Calculated properties

crystal  space group  theory  enthalpy of formation [eV/atom]
monoclinic Fe₃₂AsSe₈S₂₃  Cm  r2SCAN meta-GGA  -0.49